Simulation summary

With binary-encounter-Bethe (BEB) theory on Hartree-Fock orbitals with an ωB97M-V threshold, we obtain for gaseous TeH(NMe2) (name: (dimethylamido)hydridotellurium) (remark: not checked against measurements) a total ionisation cross section σ_ion for 10 eV electrons of 0.541 Å², a total ionisation cross section σ_ion for 12 eV electrons of 1.44 Å², a total ionisation cross section σ_ion for 15 eV electrons of 2.99 Å², a total ionisation cross section σ_ion for 20 eV electrons of 5.84 Å², a total ionisation cross section σ_ion for 30 eV electrons of 9.78 Å² and a total ionisation cross section σ_ion for 50 eV electrons of 12.7 Å². Calculations on gaseous Si(NMe2)3(OH) (name: tris(dimethylamino)(hydroxy)silane) with binary-encounter-Bethe (BEB) theory on Hartree-Fock orbitals with an ωB97M-V threshold (remark: not checked against measurements) yield a total ionisation cross section σ_ion for 10 eV electrons of 0.445 Å², a total ionisation cross section σ_ion for 12 eV electrons of 1.30 Å², a total ionisation cross section σ_ion for 15 eV electrons of 3.08 Å², a total ionisation cross section σ_ion for 20 eV electrons of 8.52 Å², a total ionisation cross section σ_ion for 30 eV electrons of 17.3 Å² and a total ionisation cross section σ_ion for 50 eV electrons of 25.1 Å². With binary-encounter-Bethe (BEB) theory on Hartree-Fock orbitals with an ωB97M-V threshold, we obtain for gaseous SiH2I2 (name: diiodosilane) (remark: not checked against measurements) a total ionisation cross section σ_ion for 10 eV electrons of 0.0919 Å², a total ionisation cross section σ_ion for 12 eV electrons of 1.29 Å², a total ionisation cross section σ_ion for 15 eV electrons of 3.83 Å², a total ionisation cross section σ_ion for 20 eV electrons of 7.55 Å², a total ionisation cross section σ_ion for 30 eV electrons of 11.7 Å² and a total ionisation cross section σ_ion for 50 eV electrons of 14.1 Å². Calculations on gaseous GeN (name: germanium mononitride) with binary-encounter-Bethe (BEB) theory on Hartree-Fock orbitals with an ωB97M-V threshold (remark: not checked against measurements) yield a total ionisation cross section σ_ion for 10 eV electrons of 0.0519 Å², a total ionisation cross section σ_ion for 12 eV electrons of 0.456 Å², a total ionisation cross section σ_ion for 15 eV electrons of 1.17 Å², a total ionisation cross section σ_ion for 20 eV electrons of 2.38 Å², a total ionisation cross section σ_ion for 30 eV electrons of 3.85 Å² and a total ionisation cross section σ_ion for 50 eV electrons of 4.85 Å². Calculations on gaseous SiHEt3 (name: triethylsilane) with binary-encounter-Bethe (BEB) theory on Hartree-Fock orbitals with an ωB97M-V threshold (remark: not checked against measurements) yield a total ionisation cross section σ_ion for 10 eV electrons of 0.0284 Å², a total ionisation cross section σ_ion for 12 eV electrons of 0.636 Å², a total ionisation cross section σ_ion for 15 eV electrons of 2.37 Å², a total ionisation cross section σ_ion for 20 eV electrons of 7.03 Å², a total ionisation cross section σ_ion for 30 eV electrons of 13.8 Å² and a total ionisation cross section σ_ion for 50 eV electrons of 19.3 Å². With binary-encounter-Bethe (BEB) theory on Hartree-Fock orbitals with an ωB97M-V threshold, we obtain for gaseous RuH(CO)2 (name: dicarbonylhydridoruthenium) (remark: not checked against measurements; Hartree-Fock's electronic state may differ from DFT's) a total ionisation cross section σ_ion for 10 eV electrons of 0.312 Å², a total ionisation cross section σ_ion for 12 eV electrons of 0.978 Å², a total ionisation cross section σ_ion for 15 eV electrons of 2.20 Å², a total ionisation cross section σ_ion for 20 eV electrons of 4.22 Å², a total ionisation cross section σ_ion for 30 eV electrons of 7.63 Å² and a total ionisation cross section σ_ion for 50 eV electrons of 10.6 Å². Calculations on gaseous Hf(OMe)4(NHMe2) (name: (dimethylamine)tetramethoxohafnium) with binary-encounter-Bethe (BEB) theory on Hartree-Fock orbitals with an ωB97M-V threshold (remark: not checked against measurements; Hartree-Fock's electronic state may differ from DFT's) yield a total ionisation cross section σ_ion for 10 eV electrons of 0.245 Å², a total ionisation cross section σ_ion for 12 eV electrons of 1.05 Å², a total ionisation cross section σ_ion for 15 eV electrons of 3.35 Å², a total ionisation cross section σ_ion for 20 eV electrons of 9.11 Å², a total ionisation cross section σ_ion for 30 eV electrons of 18.5 Å² and a total ionisation cross section σ_ion for 50 eV electrons of 27.1 Å². With binary-encounter-Bethe (BEB) theory on Hartree-Fock orbitals with an ωB97M-V threshold, we obtain for gaseous Sc(SiMe3)Cl2 (name: dichloro(trimethylsilyl)scandium) (remark: not checked against measurements; Hartree-Fock's electronic state may differ from DFT's) a total ionisation cross section σ_ion for 10 eV electrons of 0.431 Å², a total ionisation cross section σ_ion for 12 eV electrons of 0.972 Å², a total ionisation cross section σ_ion for 15 eV electrons of 3.22 Å², a total ionisation cross section σ_ion for 20 eV electrons of 8.68 Å², a total ionisation cross section σ_ion for 30 eV electrons of 15.7 Å² and a total ionisation cross section σ_ion for 50 eV electrons of 21.0 Å². Calculations on gaseous HfCl3(acac) (name: (acetylacetonato)trichlorohafnium) with binary-encounter-Bethe (BEB) theory on Hartree-Fock orbitals with an ωB97M-V threshold (remark: not checked against measurements; Hartree-Fock's electronic state may differ from DFT's) yield a total ionisation cross section σ_ion for 10 eV electrons of 0.0302 Å², a total ionisation cross section σ_ion for 12 eV electrons of 0.369 Å², a total ionisation cross section σ_ion for 15 eV electrons of 2.67 Å², a total ionisation cross section σ_ion for 20 eV electrons of 8.05 Å², a total ionisation cross section σ_ion for 30 eV electrons of 16.2 Å² and a total ionisation cross section σ_ion for 50 eV electrons of 23.4 Å². Calculations on gaseous MoCl3(OiPr) (name: trichloro(isopropoxo)molybdenum) with binary-encounter-Bethe (BEB) theory on Hartree-Fock orbitals with an ωB97M-V threshold (remark: not checked against measurements; Hartree-Fock's electronic state may differ from DFT's) yield a total ionisation cross section σ_ion for 10 eV electrons of 0.126 Å², a total ionisation cross section σ_ion for 12 eV electrons of 0.318 Å², a total ionisation cross section σ_ion for 15 eV electrons of 1.79 Å², a total ionisation cross section σ_ion for 20 eV electrons of 6.58 Å², a total ionisation cross section σ_ion for 30 eV electrons of 13.6 Å² and a total ionisation cross section σ_ion for 50 eV electrons of 19.8 Å². With binary-encounter-Bethe (BEB) theory on Hartree-Fock orbitals with an ωB97M-V threshold, we obtain for gaseous GeCl2(NH3) (name: amminedichlorogermanium) (remark: not checked against measurements) a total ionisation cross section σ_ion for 10 eV electrons of 0.152 Å², a total ionisation cross section σ_ion for 12 eV electrons of 0.669 Å², a total ionisation cross section σ_ion for 15 eV electrons of 2.55 Å², a total ionisation cross section σ_ion for 20 eV electrons of 5.57 Å², a total ionisation cross section σ_ion for 30 eV electrons of 9.59 Å² and a total ionisation cross section σ_ion for 50 eV electrons of 12.6 Å². Calculations on gaseous SiH3(SiMe3) (name: (trimethylsilyl)silane) with binary-encounter-Bethe (BEB) theory on Hartree-Fock orbitals with an ωB97M-V threshold (remark: not checked against measurements) yield a total ionisation cross section σ_ion for 10 eV electrons of 0.0927 Å², a total ionisation cross section σ_ion for 12 eV electrons of 0.537 Å², a total ionisation cross section σ_ion for 15 eV electrons of 2.13 Å², a total ionisation cross section σ_ion for 20 eV electrons of 6.18 Å², a total ionisation cross section σ_ion for 30 eV electrons of 11.8 Å² and a total ionisation cross section σ_ion for 50 eV electrons of 15.9 Å². Calculations on gaseous TeEtF (name: ethylfluorotellurium) with binary-encounter-Bethe (BEB) theory on Hartree-Fock orbitals with an ωB97M-V threshold (remark: not checked against measurements) yield a total ionisation cross section σ_ion for 10 eV electrons of 0.472 Å², a total ionisation cross section σ_ion for 12 eV electrons of 1.12 Å², a total ionisation cross section σ_ion for 15 eV electrons of 2.19 Å², a total ionisation cross section σ_ion for 20 eV electrons of 4.40 Å², a total ionisation cross section σ_ion for 30 eV electrons of 7.71 Å² and a total ionisation cross section σ_ion for 50 eV electrons of 10.4 Å². Calculations on gaseous Rh(OH)3 (name: trihydroxorhodium) with binary-encounter-Bethe (BEB) theory on Hartree-Fock orbitals with an ωB97M-V threshold (remark: not checked against measurements; Hartree-Fock's electronic state may differ from DFT's) yield a total ionisation cross section σ_ion for 10 eV electrons of 0.0509 Å², a total ionisation cross section σ_ion for 12 eV electrons of 0.243 Å², a total ionisation cross section σ_ion for 15 eV electrons of 0.804 Å², a total ionisation cross section σ_ion for 20 eV electrons of 2.56 Å², a total ionisation cross section σ_ion for 30 eV electrons of 5.61 Å² and a total ionisation cross section σ_ion for 50 eV electrons of 8.53 Å². With binary-encounter-Bethe (BEB) theory on Hartree-Fock orbitals with an ωB97M-V threshold, we obtain for gaseous NEtMe (name: ethylmethylaminyl radical) (remark: not checked against measurements) a total ionisation cross section σ_ion for 10 eV electrons of 0.0470 Å², a total ionisation cross section σ_ion for 12 eV electrons of 0.221 Å², a total ionisation cross section σ_ion for 15 eV electrons of 0.873 Å², a total ionisation cross section σ_ion for 20 eV electrons of 2.89 Å², a total ionisation cross section σ_ion for 30 eV electrons of 6.22 Å² and a total ionisation cross section σ_ion for 50 eV electrons of 9.17 Å². With binary-encounter-Bethe (BEB) theory on Hartree-Fock orbitals with an ωB97M-V threshold, we obtain for gaseous Ga(NHMe)3 (name: tris(methylamido)gallium) (remark: not checked against measurements) a total ionisation cross section σ_ion for 10 eV electrons of 0.596 Å², a total ionisation cross section σ_ion for 12 eV electrons of 1.44 Å², a total ionisation cross section σ_ion for 15 eV electrons of 2.99 Å², a total ionisation cross section σ_ion for 20 eV electrons of 6.78 Å², a total ionisation cross section σ_ion for 30 eV electrons of 12.5 Å² and a total ionisation cross section σ_ion for 50 eV electrons of 17.4 Å².